L10 VRh, +3.38% shear strain between [110] and [001] by DFT (PBEsol) → near-Fermi-level density of states (DOS, window half-width ≈ 0.2 eV) 1.078 states/eV per atom, average band velocity magnitude at E_F 4.401 10⁵ m/s, ΔE vs. the undeformed cell 6.587 meV atom⁻¹, τ 4.610 GPa
La₂PdZnSb₂O₂ in P-4m2, no. 115, on the lattice of La2PdZnAs2O2 by TM → near-Fermi-level density of states (DOS, window half-width ≈ 0.2 eV) 0.390 states/eV per atom
ScCu₃P₂ in P-3m1, no. 164, on the lattice of YCu3P2 by r²SCAN-L → near-Fermi-level density of states (DOS, window half-width ≈ 0.2 eV) 0.088 states/eV per atom
Ta₃NbW₂Pt₂ in Pmm2, no. 25 by optB88-vdW → near-Fermi-level density of states (DOS, window half-width ≈ 0.2 eV) 0.793 states/eV per atom